| compound | case | theory | remark | result |
|---|---|---|---|---|
| H/Ge(111) at a coverage of one H on every top-layer Ge atom | etch step (*Ge)3Ge(OCH3) + H2O(g) → (*Ge)2Ge(OCH3)(OH) + *GeH (H2O breaking the Ge-Ge back bond), 1.25 nm² surface cell | r2SCAN+rVV10 | - | change in the cell's outward dipole (at the transition state, from the surface before the step) 0.18 e Å; Hirshfeld charge of the reacting O atom (at the transition state) -0.20 e; Hirshfeld charge of the reacting H atom (at the transition state) 0.01 e; change in the cell's outward dipole (with the products adsorbed, from the surface before the step) 0.15 e Å |
| (101) surface of α-cristobalite SiO₂ with a single-silanol density of 4.9 nm⁻² | etch step (*NH)SiF2(CH3) + HCl(g) → *NH2 + SiClF2(CH3)(g) (HCl breaking the last Si-N back bond), 1.63 nm² surface cell | r2SCAN+rVV10 | the saddle covers only a later part of the step | change in the cell's outward dipole (at the transition state, from the surface before the step) -0.92 e Å |
| (0001) surface of β-Si₃N₄ terminated by Cl (6.0 nm⁻²) and NH (6.0 nm⁻²) | etch step (*N)2(*NH)SiCl + HF(g) + H2O(g) → (*N)(*NH)SiClF + *NH + H2O(g) (HF breaking the Si-N back bond (to *N), with H2O as the proton's relay), 1.50 nm² surface cell | r2SCAN+rVV10 | - | change in the cell's outward dipole (after the step, with any gaseous product gone, from the surface before the step) -0.06 e Å |
| otherwise uncovered GaN(112̄0) | reaction NH3(g) + Cl* → NH2* + HCl(g) (exchange with a surface group; the molecule's H atom bonds to the surface group's Cl atom, and the rest of the molecule stays on the surface) at a surface Ga atom, hydrogen attached to an adjacent nitrogen atom, in-plane cell area 1.14 nm² | r2SCAN+rVV10 | - | change in the cell's outward dipole (after the step, with any gaseous product gone, from the surface before the step) 0.37 e Å |
| Si(110), with one H on each top Si atom | etch step (*Si)(*SiH)Si(OH)2 + HF(g) → (*Si)SiF(OH)2 + *SiH2 (HF breaking the Si-Si chain bond; once the site has reacted with 1 H2O), 1.25 nm² cell | r2SCAN+rVV10 | - | change in the cell's outward dipole (at the transition state, from the surface before the step) -0.09 e Å; Hirshfeld charge of the reacting F atom (at the transition state) -0.14 e; Hirshfeld charge of the reacting H atom (at the transition state) 0.05 e; change in the cell's outward dipole (with the products adsorbed, from the surface before the step) 0.09 e Å |
| a-InGaZnO₄ at a surface coverage of 6.9 OH/nm² | reaction O-H* + Zr(NMe2)4 → O-Zr(NMe2)3* + HNMe2 (first ligand exchange), 1.16 nm² supercell | r2SCAN+rVV10 | one patch of a glass that a learned potential made | change in the cell's outward dipole (after the step, with any gaseous product gone, from the surface before the step) -0.05 e Å |